{"compound": "Mo(110) (clean surface)", "system": "surface Mo atom (bonded to 10 Mo, and to C and In of the adsorbate; level with the adsorbate-free surface's top heavy atom) beside the adsorbed product of the step InMe3 → InMe2* + Me*, coverage = 0.89/nm2", "method": "r²SCAN+rVV10", "remark": "the product may have lower forms", "shortest Mo–Mo bond [Å]": 2.64, "upper end of the Mo–Mo bond-length range [Å]": 3.29, "interatomic distance of the Mo-C bond (substrate to adsorbate) [Å]": 2.45, "interatomic distance of the Mo-In bond (substrate to adsorbate) [Å]": 3.02}